Calculations on orthorhombic Cs₂AgNbTe₄ [Fddd] with r2SCAN+rVV10 yield a net magnetic moment μ of 0.00 μB per atom.

Calculations on cubic TiTc₂Sb [Fm3̄m] with r²SCAN yield a net magnetic moment μ of 0.00 μB per atom.

Calculations on orthorhombic Li₃Zn₂F₇ [Cmc2₁] with r²SCAN yield a net magnetic moment μ of 0.00 μB per atom.

Calculations on triclinic AgSnF₆ [P1̄] with r²SCAN yield a net magnetic moment μ of 0.00 μB per atom.

Calculations on tetragonal GeSe₂ [I4̄2d] with HSE06 yield a net magnetic moment μ of 0.00 μB per atom.

With r2SCAN+rVV10, we obtain for monoclinic NaBiO₂ [C2/c] a net magnetic moment μ of 0.00 μB per atom.

With r²SCAN, we obtain for orthorhombic Sc₂Pt₃Ga₅ [Cmc2₁] a net magnetic moment μ of 0.00 μB per atom.

Calculations on tetragonal FeNiPt₂ [P4/mmm] with r²SCAN yield a net magnetic moment μ of 1.29 μB per atom.

Calculations on orthorhombic Ta₃O₇F [Cmm2] with r2SCANh yield a net magnetic moment μ of 0.00 μB per atom.

Calculations on tetragonal Ga₂BiSb [I4̄2d] with r2SCAN+rVV10 yield a net magnetic moment μ of 0.00 μB per atom.

Calculations on ScNb3C4 [Pm-3m] with r²SCAN yield a net magnetic moment μ of 0.00 μB per atom.

Calculations on CuPt-ordered Ga₀.₅Al₀.₅As with r²SCAN yield a net magnetic moment μ of 0.00 μB per atom.